When a Te-for-S substitution in Pd₂AgS₃ (P3̄m1) (1 in 18) is calculated with hybrid DFT (HSE06), the calculated widest gap near the Fermi level is 0.421 eV and the calculated gap between filled and empty levels is 0.421 eV. We ran DFT-LDA on a neutral S interstitial in Cd₂HgZnS₄ (I4̄) (32-atom cell, from the pure elements) (remark: doubtful: it includes the strain energy of another functional's geometry) and found that its defect formation energy is 1.04 eV.